| Compound | Space group | Method | States at Fermi level with spin-orbit coupling [per eV per atom] |
|---|---|---|---|
| Ba2Ir2Ga | C2/c | r2SCAN | 0.47 |
| Bi₂In₃Mg₂ | C2/m | r2SCAN+rVV10 | 0.34 |
| BiPd₈Sb₂ | P1̄ | r2SCAN | 0.29 |
| Ce3Os | Pnma | r2SCAN | 1.87 |